Simulation summary

According to DFT-LDA, rhombohedral Li2Ni3Si (#166) has a density of states within about 0.2 eV of the Fermi energy of 0.443 states/eV per atom.
At the DFT (PBEsol) level, tetragonal PdNi2Sn (#123) shows a calculated energy gap of 0.00 eV.
At the PET-OMAD-S (machine-learned potential) level, Ta3B2 (P4/mbm) shows an incompressibility of 247 GPa.
At the TASK level, trigonal NaHf2N3 (#164) (+1% biaxial strain in the (0001) plane) shows a calculated minimum direct band gap of 3.509 eV.
At the r2SCAN meta-GGA level, rhombohedral CsYO2 (#166) (remark: doubtful) shows a harmonic mean of the directional hole effective masses of 1.208 m_0.
At the HSE06 hybrid DFT level, orthorhombic NiCoAl (#63) (remark: doubtful; without LO-TO splitting) shows an ω_max(Γ) of 356 cm-1.
According to DFT (PBEsol), Sc2MoAl3 (R-3m) has a calculated energy gap of 0.00 eV.
According to rigid-ion Morse (force field), spinel nickel germanate (+2% biaxial strain in the (001) plane, other dimensions held) (remark: without LO-TO splitting) has an ω_max(Γ) of 847 cm-1.
According to DFT-LDA, monoclinic Co3IrGe4 (#6) has a density of states within about 0.4 eV of the Fermi energy of 0.721 states/eV per atom.
According to r2SCAN meta-GGA, Si4GeC3 (P-43m) (+1.6% biaxial strain in the (001) plane, other dimensions held) has a density of states within about 0.2 eV of the Fermi energy of 0.100 states/eV per atom, an E(ε) − E(0) of 7.700 meV atom⁻¹ and an average in-plane stress (σxx + σyy)/2 (tensile > 0) of 5.908 GPa.
At the DFT (PBEsol) level, trigonal K3BrI2 (#164) (remark: without LO-TO splitting) shows an ω_max(Γ) of 137 cm-1.
According to r2SCAN+rVV10, tetragonal Be2SnSiAs4 (#82) has a V/N of 20.4 Å3/atom.